Computed values

[r2SCAN+rVV10] Ag3SnTe3(0001) surface [R-3]: work function = 4.7 eV
[RPBE] DyPdGa2 [Cmcm], (010) surface: adsorption energy of H by RPBE = 0.01 eV, adsorption energy of S by RPBE = -1.87 eV, adsorption energy of H less that of S by RPBE = 1.88 eV